First-principles data

We ran DFT-LDA on Ti3Ni [No. 123] (remark: doubtful: it includes the strain energy of another functional's geometry) and found that its E_f is -0.2 eV per atom.
When CsSrH2F [No. 123] is calculated with r²SCAN, the volume per atom is 22 A^3/atom.
When LiCu6Ge [No. 187] is calculated with GGA-PBEsol, the compression modulus is 132 GPa.
When Zn3SeTe2 [No. 9] is calculated with r²SCAN, the average electron effective mass is 0.11 m₀.
We ran PET-MAD-S 1.6 (machine-learned potential) on C11b molybdenum digermanide (under +3% shear between [001] and [100]) and found that its ΔE vs. the undeformed cell is 6.439 meV per atom and its shear stress is 4.635 GPa.
When Ta5Ru3 [No. 65] is calculated with r²SCAN, the cell parameter a is 6.383 angstrom, the unit-cell edge length b is 8.992 angstrom, the c is 4.501 angstrom, the density is 15.53 g cm⁻³ and the average nearest-neighbor distance is 2.737 angstrom.
When SrSi2-type barium disilicide (under biaxial strain of +2% in the (111) plane) is calculated with MACE-MPA-0 (machine-learned potential), the ΔE vs. the undeformed cell is 6.559 meV per atom and the mean in-plane stress σ∥ (positive = tensile) is 1.990 GPa.
When Zr3SSeTe4 [No. 156] (+2% (0001) biaxial strain, out-of-plane dimension fixed) is calculated with rVV10, the softest optical mode frequency at q = 0 (negative if unstable) is 16.95 1/cm.